First-principles data

r2SCAN+rVV10 run on adsorbate-free As-terminated Si(001) surface with 2×1 periodicity, neutral Sb atom on Si's site, 2.36 nm² simulation cell (remark: includes a rearrangement of the surface) finished: mean length of the Sb atom's bonds to the host (in the third atomic layer (under a dimer row)) = 2.53 Å